Calculations on Ca$_4$HgSn$_2$ (R$\bar{3}$m, no. 166) with DFT (r2SCAN) yield an electric field gradient (EFG) V$_{zz}$ at mercury nuclei of 2.47 ×10²¹ V/m², a Hg quadrupolar asymmetry parameter η$_Q$ of 0.00, a magnitude of C$_Q$(Hg) of 23.1 MHz and a highest Hg NQR frequency of 11.6 MHz.

With r²SCAN+rVV10, we obtain for ordered Mg$_{0.2}$Hg$_{0.4}$Cd$_{0.4}$Se (I$\bar{4}$m2, no. 119) an electric field gradient (EFG) V$_{zz}$ at mercury nuclei of -1.65 ×10²¹ V/m² and a Hg quadrupolar asymmetry parameter η$_Q$ of 0.06.

With DFT (r2SCAN), we obtain for Au$_2$GaSn$_8$ (C2/m, no. 12) an electric field gradient (EFG) V$_{zz}$ at gold nuclei of 6.84 ×10²¹ V/m², an Au quadrupolar asymmetry parameter η$_Q$ of 0.98, a magnitude of C$_Q$(Au) of 90.4 MHz and a highest Au NQR frequency of 51.9 MHz.

Calculations on ordered Ba$_{1.5}$Sr$_{0.5}$Zn (P4mm, no. 99) with r²SCAN+rVV10 yield an electric field gradient (EFG) V$_{zz}$ at strontium nuclei of 1.84 ×10²¹ V/m², a Sr quadrupolar asymmetry parameter η$_Q$ of 0.00, a magnitude of C$_Q$(Sr) of 13.5 MHz and a highest Sr NQR frequency of 2.26 MHz.

With DFT (r2SCAN), we obtain for Cs$_3$CaHg$_2$F$_9$ (P$\bar{3}$m1, no. 164) an electric field gradient (EFG) V$_{zz}$ at mercury nuclei of -0.123 ×10²¹ V/m² and a Hg quadrupolar asymmetry parameter η$_Q$ of 0.00.

Calculations on YAu$_2$Ga$_2$ (I4/mmm, no. 139) with DFT (r2SCAN) yield an electric field gradient (EFG) V$_{zz}$ at gold nuclei of -19.0 ×10²¹ V/m², an Au quadrupolar asymmetry parameter η$_Q$ of 0.00, a magnitude of C$_Q$(Au) of 251 MHz and a highest Au NQR frequency of 125 MHz.

With DFT (r2SCAN), we obtain for Y2Pd5Au (Pbam) an electric field gradient (EFG) V$_{zz}$ at gold nuclei of -18.0 ×10²¹ V/m², an Au quadrupolar asymmetry parameter η$_Q$ of 0.12, a magnitude of C$_Q$(Au) of 238 MHz and a highest Au NQR frequency of 119 MHz.

With r²SCAN+rVV10, we obtain for Nb$_3$Ir$_2$Se$_{10}$ (P$\bar{1}$, no. 2) an electric field gradient (EFG) V$_{zz}$ at iridium nuclei of 15.9 ×10²¹ V/m², an Ir quadrupolar asymmetry parameter η$_Q$ of 0.40, a magnitude of C$_Q$(Ir) of 313 MHz and a highest Ir NQR frequency of 161 MHz.

Calculations on Ba$_7$Ag$_4$Au (Cm, no. 8) with DFT (r2SCAN) yield an electric field gradient (EFG) V$_{zz}$ at gold nuclei of -5.17 ×10²¹ V/m², an Au quadrupolar asymmetry parameter η$_Q$ of 0.59, a magnitude of C$_Q$(Au) of 68.4 MHz and a highest Au NQR frequency of 36.1 MHz.

Calculations on HgAlCl$_4$ (P$\bar{1}$, no. 2) with r²SCAN+rVV10 yield an electric field gradient (EFG) V$_{zz}$ at mercury nuclei of -39.0 ×10²¹ V/m², a Hg quadrupolar asymmetry parameter η$_Q$ of 0.26, a magnitude of C$_Q$(Hg) of 365 MHz and a highest Hg NQR frequency of 184 MHz.

Calculations on CuAu$_2$InO$_6$ (C2/c, no. 15) with r²SCAN+U+rVV10 yield an electric field gradient (EFG) V$_{zz}$ at gold nuclei of 18.9 ×10²¹ V/m² and an Au quadrupolar asymmetry parameter η$_Q$ of 0.48.

Calculations on pyrochlore Y$_2$Ir$_2$O$_7$ with DFT (r2SCAN) yield an electric field gradient (EFG) V$_{zz}$ at iridium nuclei of -10.5 ×10²¹ V/m², an Ir quadrupolar asymmetry parameter η$_Q$ of 0.00, a magnitude of C$_Q$(Ir) of 207 MHz and a highest Ir NQR frequency of 104 MHz.

Calculations on Y$_2$CoPt$_4$Ga$_3$ (P$\bar{4}$m2, no. 115) with DFT (r2SCAN) yield an electric field gradient (EFG) V$_{zz}$ at cobalt nuclei of 0.41 ×10²¹ V/m², a magnitude of C$_Q$(Co) of 4.20 MHz and a highest Co NQR frequency of 0.901 MHz.

Calculations on NiPd$_2$Pt (P4mm, no. 99) with DFT (r2SCAN) yield an electric field gradient (EFG) V$_{zz}$ at platinum nuclei of 1.26 ×10²¹ V/m² and a Pt quadrupolar asymmetry parameter η$_Q$ of 0.00.

With DFT (r2SCAN), we obtain for Mg$_4$AgAu$_2$ (R$\bar{3}$m, no. 166) an electric field gradient (EFG) V$_{zz}$ at gold nuclei of 1.77 ×10²¹ V/m², an Au quadrupolar asymmetry parameter η$_Q$ of 0.00, a magnitude of C$_Q$(Au) of 23.4 MHz and a highest Au NQR frequency of 11.7 MHz.

With r²SCAN+rVV10, we obtain for Fr$_2$HgTe$_2$ (C2/m, no. 12) an electric field gradient (EFG) V$_{zz}$ at mercury nuclei of -67.0 ×10²¹ V/m², a Hg quadrupolar asymmetry parameter η$_Q$ of 0.07, a magnitude of C$_Q$(Hg) of 627 MHz and a highest Hg NQR frequency of 314 MHz.

Calculations on Rb2AuCl (Cmcm) with r²SCAN+rVV10 yield an electric field gradient (EFG) V$_{zz}$ at gold nuclei of 19.5 ×10²¹ V/m², an Au quadrupolar asymmetry parameter η$_Q$ of 0.23, a magnitude of C$_Q$(Au) of 257 MHz and a highest Au NQR frequency of 130 MHz.

Calculations on BaAu2ZnGa (I-4m2) with DFT (r2SCAN) yield an electric field gradient (EFG) V$_{zz}$ at gold nuclei of 10.4 ×10²¹ V/m² and an Au quadrupolar asymmetry parameter η$_Q$ of 0.17.

With DFT (r2SCAN), we obtain for Ir$_2$PdAl$_8$ (Immm, no. 71) an electric field gradient (EFG) V$_{zz}$ at iridium nuclei of 10.9 ×10²¹ V/m², an Ir quadrupolar asymmetry parameter η$_Q$ of 0.04, a magnitude of C$_Q$(Ir) of 215 MHz and a highest Ir NQR frequency of 107 MHz.

Calculations on TiRuIr$_2$ (P4/mmm, no. 123) with DFT (r2SCAN) yield an electric field gradient (EFG) V$_{zz}$ at ruthenium nuclei of 0.85 ×10²¹ V/m².

With DFT (r2SCAN), we obtain for La$_2$IrZnC (P4/mmm, no. 123) an electric field gradient (EFG) V$_{zz}$ at iridium nuclei of -69.8 ×10²¹ V/m² and an Ir quadrupolar asymmetry parameter η$_Q$ of 0.00.

Calculations on Ni5Pt2Cu2 (C2/m) with DFT (r2SCAN) yield an electric field gradient (EFG) V$_{zz}$ at platinum nuclei of 5.34 ×10²¹ V/m² and a Pt quadrupolar asymmetry parameter η$_Q$ of 0.71.

With DFT (r2SCAN), we obtain for hexagonal PrIr3B2 (P6/mmm) an electric field gradient (EFG) V$_{zz}$ at iridium nuclei of 11.1 ×10²¹ V/m², an Ir quadrupolar asymmetry parameter η$_Q$ of 0.41, a magnitude of C$_Q$(Ir) of 218 MHz, a highest Ir NQR frequency of 112 MHz and an electric field gradient (EFG) V$_{zz}$ at boron nuclei of -0.13 ×10²¹ V/m².

Calculations on NiAuIn$_2$ (P$\bar{3}$m1, no. 164) with DFT (r2SCAN) yield an electric field gradient (EFG) V$_{zz}$ at gold nuclei of -38.1 ×10²¹ V/m² and an Au quadrupolar asymmetry parameter η$_Q$ of 0.00.

Calculations on Sc$_4$Pt$_2$Au (R$\bar{3}$m, no. 166) with DFT (r2SCAN) yield an electric field gradient (EFG) V$_{zz}$ at platinum nuclei of 1.95 ×10²¹ V/m², a Pt quadrupolar asymmetry parameter η$_Q$ of 0.00, an electric field gradient (EFG) V$_{zz}$ at gold nuclei of 0.10 ×10²¹ V/m², an Au quadrupolar asymmetry parameter η$_Q$ of 0.00, a magnitude of C$_Q$(Au) of 1.38 MHz and a highest Au NQR frequency of 0.689 MHz.

With DFT (r2SCAN), we obtain for SrPdAu (C2/m, no. 12) an electric field gradient (EFG) V$_{zz}$ at gold nuclei of 13.8 ×10²¹ V/m², an Au quadrupolar asymmetry parameter η$_Q$ of 0.06, a magnitude of C$_Q$(Au) of 183 MHz and a highest Au NQR frequency of 91.4 MHz.

With DFT (r2SCAN), we obtain for LaCu (Cmcm, no. 63) an electric field gradient (EFG) V$_{zz}$ at lanthanum nuclei of 7.09 ×10²¹ V/m², a La quadrupolar asymmetry parameter η$_Q$ of 0.54, a magnitude of C$_Q$(La) of 35.3 MHz, a highest La NQR frequency of 7.34 MHz, an electric field gradient (EFG) V$_{zz}$ at copper nuclei of -5.24 ×10²¹ V/m² and a Cu quadrupolar asymmetry parameter η$_Q$ of 0.37.

With DFT (r2SCAN), we obtain for BaMg$_2$PtAl (P4/mmm, no. 123) an electric field gradient (EFG) V$_{zz}$ at barium nuclei of 0.13 ×10²¹ V/m², a magnitude of C$_Q$(Ba) of 0.755 MHz and a highest Ba NQR frequency of 0.378 MHz.

With DFT (r2SCAN), we obtain for Mg2Au (Pnma) an electric field gradient (EFG) V$_{zz}$ at gold nuclei of 10.7 ×10²¹ V/m², an Au quadrupolar asymmetry parameter η$_Q$ of 0.35, a magnitude of C$_Q$(Au) of 141 MHz and a highest Au NQR frequency of 71.9 MHz.

With DFT (r2SCAN), we obtain for Hf$_2$ZrIrAu$_2$Ga$_3$ (Amm2, no. 38) an electric field gradient (EFG) V$_{zz}$ at iridium nuclei of -6.60 ×10²¹ V/m², an Ir quadrupolar asymmetry parameter η$_Q$ of 0.20, a magnitude of C$_Q$(Ir) of 130 MHz and a highest Ir NQR frequency of 65.5 MHz.

With DFT (r2SCAN), we obtain for Ti$_3$Fe$_8$Pt (P3m1, no. 156) an electric field gradient (EFG) V$_{zz}$ at platinum nuclei of -1.09 ×10²¹ V/m² and a Pt quadrupolar asymmetry parameter η$_Q$ of 0.00.

Calculations on MoNiIr (Imm2, no. 44) with DFT (r2SCAN) yield an electric field gradient (EFG) V$_{zz}$ at molybdenum nuclei of 1.29 ×10²¹ V/m², a Mo quadrupolar asymmetry parameter η$_Q$ of 0.08, a magnitude of C$_Q$(Mo) of 0.688 MHz and a highest Mo NQR frequency of 0.206 MHz.